Formula	Space group	System	Theory	Result
Ti4C3N	R-3m	under biaxial strain of -2.25% in the (0001) plane, other dimensions fixed	PBE	average distance from each atom to its closest neighbor 2.110 angstrom; minimum first-shell distance around N 2.136 angstrom; distance from N to its farthest first-shell neighbor 2.136 angstrom
SnGeTe2	Cm	+2.25% biaxial strain in the (001) plane, other dimensions held	PBEsol	average distance from each atom to its closest neighbor 2.904 angstrom; minimum first-shell distance around Te 2.842 angstrom; distance from Te to its farthest first-shell neighbor 3.310 angstrom